monoclinic Li₂TaNbO₆ (space group #15) by vdW-DF (remark: doubtful) -> effective mass of electrons 3.16 m_e